Simulation summary

Within DFT (LDA), YGe<sub>2</sub>SbTe<sub>5</sub> [P3m1, #156] is found to have a volume of 28.8 Å³ per atom. Within DFT (r2SCAN), Ag<sub>3</sub>Ga [Pm-3m, #221] is found to have a volume of 16.9 Å³ per atom. Within MACE-MPA-0 (machine-learned potential), L10 AuAg [P4/mmm] (-1.5% uniaxial strain along [100]) (remark: without LO-TO splitting) is found to have a highest zone-center phonon of 138 cm⁻¹. CaBe2Ge2-type SrPt<sub>2</sub>As<sub>2</sub> (+1.5% uniaxial strain along [100], other dimensions held) was studied in DFT-PBE (remark: doubtful: the k-mesh, or the interpolation on it, may be too coarse), where its density of states within about 0.2 eV of the Fermi level equals 0.620 states/eV per atom. SrNi3V4O12 [P-1] was studied in PBE+U, where its largest spin moment on one atom equals 1.780 μB. Within HSE03, a sheet of GaSe is found to have a calculated smallest direct gap of 2.598 eV. ordered Na<sub>0.75</sub>Li<sub>0.25</sub>I [P-43m, #215] was studied in DFT (r2SCAN), where its formation energy equals -1.52 eV per atom. Within DFT (r2SCAN), Au3Cu5Sb8 [P-3m1] (-2% biaxial strain in the (0001) plane) is found to have a strain normal to the (0001) plane of 2.136 %.